Q: What does HSE06 on r2SCAN geometries give for a Zn atom (bonded to 3 O and 1 H; to 4 O without the defect; 1.77 Å from the defect) at an O vacancy holding two H (charge +2; as one H on metal and a hydroxyl; the missing O was bonded to 2 Ga and 1 Zn; nearest metals Ga at 1.5 Å, Zn at 2.4 Å, Ga at 2.5 Å, Zn at 3.1 Å and Zn at 3.3 Å) in amorphous Ga-Zn oxide (Ga:Zn = 1:1) (remark: such values missed their lab check; a learned potential made the glass)?
A: The ⁶⁷Zn quadrupolar coupling constant C_Q is 21.0 MHz.